First-principles data

* MnScInBr$_{6}$ (#149): r²SCAN + SOC m$_{orb}$(Mn) for M ∥ c 0.013 Bohr magnetons, orbital magnetic moment of manganese with spins along [1 $\bar{1}$ 0] 0.012 Bohr magnetons
* Sr$_{2}$IrN (#122): r²SCAN+rVV10 principal EFG component V$_{zz}$ at the Ir site -57.6 ×10²¹ V/m², EFG asymmetry (Ir) 0.00
* NaCuZrS$_{3}$ (#63), Mg substitutional on Na: r²SCAN with HSE06 band edges (remark: further charges may be stable) number of unpaired electrons in the +1 charge state 0.00, number of unpaired electrons in the 0 charge state 1
* Er<sub>2</sub>PbS<sub>4</sub> (Pnma): HSE06 (remark: 4f levels left out) calculated band gap with SOC 2.68 eV, calculated lowest direct bandgap including spin-orbit interaction 2.94 eV